BaHAsO3 in P21/m
functional: r2SCAN
calculated density: 4.82 g/cc
energy relative to competing phases: 57 meV atom⁻¹
energy of cohesion: 4.59 eV per atom